DFT results

Formula & Space group & Method & Result \\
\hline
Mg2V(PO4)(P2O7) & P21/c & r2SCAN+U & electron density of states mass 15 m_e; effective density of conduction states at 300 K 1.5e+21 per cm³; distance to the next conduction band of its spin 0.00 eV; distance to the conduction bottom of the other spin 1.25 eV; hole density of states mass 21 m_e; effective density of valence states at 300 K 2.5e+21 per cm³ \\
NaTbSeS & #160 & r2SCAN & electron density of states mass 1.4 m_e; effective density of conduction states at 300 K 4e+19 per cm³; distance to the next conduction band 2.45 eV; hole mass 0.86 m_e; hole density of states mass 1.7 m_e; effective density of valence states at 300 K 5.7e+19 per cm³ \\
CsCu2SnCl8 & #2 & r2SCAN+rVV10 & electron density of states mass 13 m_e; effective density of conduction states at 300 K 1.1e+21 per cm³; distance to the next conduction band of its spin 1.35 eV; hole mass 3.8 m_e; hole density of states mass 6.1 m_e; effective density of valence states at 300 K 3.8e+20 per cm³ \\
Cs2CuF4 & I4/mmm & r2SCAN & electron density of states mass 11 m_e; effective density of conduction states at 300 K 9e+20 per cm³; distance to the next conduction band of its spin 1.97 eV; distance to the conduction bottom of the other spin 1.92 eV; hole mass 28 m_e; hole density of states mass 14 m_e \\
Cd3PI2Br & Pm & r2SCAN+rVV10 & electron density of states mass 0.22 m_e; effective density of conduction states at 300 K 2.5e+18 per cm³; distance to the next conduction band 0.87 eV; hole mass 0.58 m_e; hole density of states mass 1.1 m_e; effective density of valence states at 300 K 3.1e+19 per cm³ \\
C6S4I4 & #2 & r2SCAN+rVV10 & electron density of states mass 4.2 m_e; effective density of conduction states at 300 K 2.2e+20 per cm³; distance to the next conduction band 0.07 eV; hole mass 3.2 m_e; hole density of states mass 4.0 m_e; effective density of valence states at 300 K 2e+20 per cm³ \\
beta-Cu2HgI4 & #121 & r2SCAN+rVV10 & electron density of states mass 0.25 m_e; effective density of conduction states at 300 K 3.2e+18 per cm³; distance to the next conduction band 2.06 eV; hole mass 1.1 m_e; hole density of states mass 2.6 m_e; effective density of valence states at 300 K 1.1e+20 per cm³ \\
Rb2U(PO4)2 & #147 & r2SCAN+U & electron density of states mass 10 m_e; effective density of conduction states at 300 K 8.1e+20 per cm³; distance to the next conduction band of its spin 0.04 eV; distance to the conduction bottom of the other spin 0.77 eV; hole mass 29 m_e; hole density of states mass 13 m_e \\